First-principles data

trigonal Li2TeI6 [P-31m, #162] by optB88-vdW (remark: without LO-TO splitting) => highest zone-center phonon frequency 264 cm⁻¹
cubic CaFeO3 [Pm-3m, #221], fixed BaFeO3 cell by DFT-PBEsol (remark: without LO-TO splitting) => highest zone-center phonon frequency 455 cm⁻¹
rhombohedral K4ZnSb2 [R-3m, #166], biaxial ε∥ = +1%, (10-10) plane by DFT-PBEsol (remark: without LO-TO splitting) => highest zone-center phonon frequency 278 cm⁻¹
tetragonal MoRuAg [I4mm, #107] by PET-OMAD-S (machine-learned potential) (remark: without LO-TO splitting) => highest zone-center phonon frequency 236 cm⁻¹